{"formula": "hexagonal Mn2MgTe3", "sg": "P63/mcm", "xc": "r2SCAN+rVV10", "mean atomic volume [A^3/atom]": 25}